Formula, Space group, System, Functional, Remark, Ionization potential [eV], measured
ZrSrO3, Pnma, "(001) face, thickness t = 11.5 Å", DFT (PBEsol), -, 5.8, -
CuPt-ordered InAs0.5Sb0.5, R3m, "(11-20) face, thickness t = 8.9 Å", DFT (PBEsol), -, 4.7, -
ordered PbS0.2Se0.4Te0.4, R3m, "(11-20) face, thickness t = 6.6 Å", DFT (PBEsol), -, 4.6, -
SiO2, -, "thin film exposing the (110) face, thickness ≈ 12 Å, Se substituted for the outermost O", PBE+D3(BJ), -, 6.6, -
ordered In0.25Ga0.25Al0.5Sb, Cm, "(010) face, thickness t = 11.0 Å", r2SCAN meta-GGA, -, 4.9, -
GaAl2N3, -, "(010) film, about 14 Å thick ({110} on the underlying cubic axes), with Sc for the outermost Al", DFT-LDA, -, 3.6, -
Si3Ge2Sn, Imm2, "(100) face, 8.0-Å-thick slab passivated with hydrogen", DFT-LDA, -, 4.5, -
ordered CdS0.5Se0.25Te0.25, Cm, "(010) face, thickness t = 8.6 Å", HSE06@PBE, -, 6.2, -
Sb3AsN4, -, atomically thin sheet, HSE06 hybrid DFT, doubtful, 5.4, -
MgGeN2, R3m, "(11-20) face, thickness t = 8.0 Å", HSE06@PBE, -, 5.8, -
ordered Mg0.5Cd0.5Se, P3m1, "(11-20) face, thickness t = 8.6 Å", DFT (PBEsol), -, 6.1, -
rock-salt RbH, Fm-3m, "(110) surface, 12.6 Å film", PBE+D3(BJ), -, 3.2, -
InAs, Pa-3, "(001) surface, 7.5 Å film", DFT (PBEsol), "doubtful: the cells may differ in a second way, such as a distortion that only some of them made, so their differences needn't come from the stated change", 5.2, InAs (F-43m): ionisation energy 5.3 eV (photoemission threshold)
Ga3P2As, I-4m2, "(100) surface, 7.8 Å film", vdW-DF-C09, -, 5.1, -
ordered Mg0.5Zn0.5Se, P63mc, "(10-10) face, thickness t = 10.8 Å", DFT-LDA, -, 6.1, -
In3NAs2, P3m1, "(11-20) surface, 4.0 Å film", DFT (PBEsol), -, 5.3, -
TaScO4, C2/c, "(010) face, thickness t = 16.2 Å", HSE03, -, 7.5, -
GaBSb2, P3m1, "(11-20) face, thickness t = 4.0 Å", PBE+D3, -, 4.8, -
ordered Zr0.5Ti0.5O2, I41/a, "(001) face, thickness t = 10.4 Å", DFT (PBE), -, 7.3, -
SnZnPAs, R3m, "(11-20) face, thickness t = 8.3 Å", DFT (PBE), -, 4.9, -
ordered W0.5Mo0.5Se2, C2/m, "atomically thin sheet, 2-layer-thick film", PBE+D3(BJ), -, 5.0, -
Cd2BaCTe, P3m1, "(11-20) face, thickness t = 4.4 Å", DFT (PBEsol), -, 3.5, -
4H-SnS2, P63mc, "sheet, 1 layer", DFT-LDA, -, 6.9, "SnS2 (P-3m1): ionisation energy 6.44 eV (single crystal, 300 K, slight surface contamination, possible band bending, XPS)"
w-BN, P63mc, "(10-10) face, thickness t = 11.1 Å", PBE+D2, -, 6.4, -